r2SCAN+D3(BJ) run on AuCu2Sn4(10-11) (R-3m, rhombohedral), film thickness 11.2 Å finished: work function φ = 4.32 eV
r2SCAN+D3(BJ) run on Bi2Sb2S3 (R-3m, rhombohedral), substitutional Pb on the Sb site, 1-in-8 replacement (remark: doubtful) finished: cell parameter along the c axis = 40.01 Å
MACE-MPA-0 (machine-learned potential) run on In3Ga2As3Sb2 (F222, orthorhombic), substitutional Ge on the Ga site, 1-in-6 replacement finished: ΔE_sub = 0.92 eV
SCAN+rVV10 run on K2N2O5 (P1), neutral K vacancy (6-fold site), 54-atom cell finished: cell spin magnetic moment = 1 μ_B, highest spin magnetic moment among all atomic sites = 0.127 μ_B
r²SCAN run on rubidium hexafluoridobromate(V) (RbBrF6) (R-3m, rhombohedral), (11-20) facet, film thickness 11.7 Å finished: ionization potential (IP) = 8.50 eV
r²SCAN run on Cd7ZnS5Se3 (P3m1, trigonal), neutral Cd self-interstitial, periodic cell with 48 atoms finished: displacement d_max of the most displaced host atom = 0.191 Å
r²SCAN run on Sr3Al2Si2 (C2/m, monoclinic), substitutional Sn on the Al site, 1-in-10 replacement finished: mean density of states in a window of roughly ±0.4 eV centred on EF = 0.304 states/eV per atom
r²SCAN run on Cs2Ag4BrCl5 (Amm2, orthorhombic) finished: mass per unit volume = 4.206 g/cm³, mean NN distance = 2.751 Å, a = 5.742 Å, lattice parameter b = 9.882 Å, cell parameter along the c axis = 13.28 Å, mean separation ⟨d⟩ between bromine and its 2 closest neighbors = 2.817 Å